First-principles data

1. La2RhAl4Ge2 (C2/m): DFT-r2SCAN density of states N(E) averaged over approximately EF ± 0.4 eV 0.403 states/eV per atom
2. LaCu6In6 (C2/m), Pb substituting for In (site 2 of 3), 1 in 12: MS-B86bl density of states N(E) averaged over approximately EF ± 0.4 eV 0.285 states/eV per atom
3. CaPd7 (Fm-3m), neutral vacant palladium site (Vac(Pd)) (next to 12 Pd), supercell size: 32 atoms: r2SCAN+SOC density of states N(E) averaged over approximately EF ± 0.4 eV 1.083 states/eV per atom
4. Pt3Al (I4/mcm): DFT (LDA) density of states N(E) averaged over approximately EF ± 0.4 eV 0.506 states/eV per atom